Computed values

r2SCAN+rVV10 run on clean Cu2O(111), surface Cu atom (bonded to O, and to O of the adsorbate; 0.6 Å below the adsorbate-free surface's top heavy atom) beside intact adsorbed acetic acid, coverage 0.81 per nm² (remark: another termination may be more stable; the surface is metastable, as it has a lower form; includes a rearrangement of the slab) finished: bond length Cu-O = 1.84 Å, bond length Cu-O (to the adsorbate) = 1.85 Å